Computed values

Calculations on AlCuGe (F-43m) with PBEsol yield a C44 of 47.45 GPa, a Poisson's ratio ν_H in the Hill approximation of 0.337, a polycrystalline P-wave velocity of 5.081 km/s, an isotropic aggregate V_S of 2.518 km/s and a Debye temperature from elastic wave velocities of 335.6 K. Calculations on TlYSeTe (P-6m2) with PET-OMAD-S (machine-learned potential) yield a C44 of 23.30 GPa, a Poisson's ratio ν_H in the Hill approximation of 0.274, a polycrystalline P-wave velocity of 3.076 km/s, an isotropic aggregate V_S of 1.716 km/s and a Debye temperature from elastic wave velocities of 182.5 K.